Task: estimate the DFT (r2SCAN) result for Cu1 La1 Zn1 in No. 187.
Answer: D(EF) 0.78 per eV per atom

Q: What does DFT (r2SCAN) give for MgNiSi2 in Cmcm?
A: The D(EF) is 0.27 per eV per atom.